Computed values

Compound; Case; Theory; Remark; Bader atomic charge q(Hf) in the electronic ground state [e]; Final-state Bader charge of Hf, including the core-hole charge [e]
HfO2(-111) (monoclinic, hydroxylated, 2.3 terminal OH nm⁻² + 2.3 bridging OH nm⁻²); "surface Hf atom (bonded to 7 O; 1.6 Å below the adsorbate-free surface's top heavy atom) beside intact adsorbed SiH2(NMe2)2, coverage = 0.76/nm2"; r2SCAN on r2SCAN+rVV10 geometries; a bond of the surface opens; 2.68; 2.83